Simulation summary

GGA-PBE run on Sr3Zr2O7 in I4/mmm, no. 139, on the lattice of Sr3Ti2O7 finished: directional harmonic mean hole mass ⟨1/mh*⟩⁻¹ = 1.328 m_e